compound & space group & case & method & remark & result & experimental value \\
\hline
tetragonal Nb$_{3}$Al$_{2}$ & P4/mbm & (100) facet, 17.4 Å film & HSE12s & - & calculated band-gap energy 0.00 eV & - \\
Cu2CoSnSe4 & I-42m & Ge substituting for Sn, 1 in 4 & PBEsol & doubtful & total magnetization of the cell 0.157 μ_B; largest atomic spin magnetic moment 1.840 μ_B & - \\
monoclinic Mg$_{2}$TaN$_{3}$ & C2/c & (110) facet, 14.9 Å film & HSE06 & - & mean nearest-neighbour distance 1.990 angstrom; slab thickness between the outermost nuclei 13.81 angstrom; closest atom–atom distance 1.861 angstrom & - \\
Au6Ag2Ge & Cmmm & (110) surface, 13.8 Å film & WC & - & electronic DOS in a window of about ±0.2 eV centered on the Fermi energy 0.369 states/eV per atom & - \\
hexagonal Sc$_{3}$Hf$_{3}$MnTe$_{2}$ & P-62m & - & HSEsol & - & electronic DOS in a window of about ±0.4 eV centered on the Fermi energy 0.524 states/eV per atom; DOS spin polarization near E$_{F}$ -3.42 %; largest atomic spin magnetic moment 2.954 μ_B & - \\
B8 BaO & - & (11-20) facet, 11.2 Å film & HSE06 & - & IP 2.68 eV & BaO (Fm-3m): ionisation energy 5 eV (photoemission threshold) \\
La2PdGe2 & C2/m & - & rev-vdW-DF2 & - & electronic DOS in a window of about ±0.2 eV centered on the Fermi energy 0.626 states/eV per atom & - \\
hexagonal La$_{3}$Y$_{2}$Sn$_{3}$ & P6$_{3}$/mcm & neutral lanthanum antisite on the yttrium site ($\mathrm{La_{Y}}$), 32-atom cell & SCAN+rVV10 & - & electronic DOS in a window of about ±0.4 eV centered on the Fermi energy 0.875 states/eV per atom & - \\
Pd3In & Pm-3m & Cu substituting for Pd, 1 in 24 & SOGGA11 & - & electronic DOS in a window of about ±0.4 eV centered on the Fermi energy 0.692 states/eV per atom & - \\
monoclinic MgTi$_{5}$Ni$_{6}$ & C2/m & - & HISS & - & electronic DOS in a window of about ±0.4 eV centered on the Fermi energy 0.527 states/eV per atom & - \\
trigonal MgZn$_{2}$N$_{2}$ & P-3m1 & (11-20) facet, 9.9 Å film & TM & - & CBM depth below vacuum 4.02 eV & - \\
Pt7Au2 & P-31m & (0001) surface, 13.7 Å film & WC & - & electronic DOS in a window of about ±0.2 eV centered on the Fermi energy 1.499 states/eV per atom & - \\
tetragonal ordered Ba$_{0.5}$Sr$_{0.5}$GeN$_{2}$ & I-4 & - & r2SCAN & - & electron band mass 0.32 m_e & - \\
tetragonal Mg$_{3}$ScNi$_{4}$ & P4/mmm & (110) facet, 4.4 Å film & r2SCAN+rVV10 & - & calculated band-gap energy 0.00 eV & - \\
hexagonal Y$_{3}$IrPd$_{2}$Al$_{3}$ & P-62m & (10-10) facet, 12.1 Å film & HISS & - & calculated band-gap energy 0.00 eV & - \\
RbK2BiI6 & #146 & Cs_{K} (site 1 of 2), 1 out of 8 & r2SCAN+D4 & - & calculated maximum gap around the Fermi energy 3.286 eV; calculated energy gap between occupied and unoccupied states 3.286 eV & - \\